Calculated properties

Compound; Symmetry; System; Method; Average volume per atom [Å³/atom]
HfZrN2; P4/mmm; ε_[100] = -1%, uniaxial; DFT-PBEsol; 11.5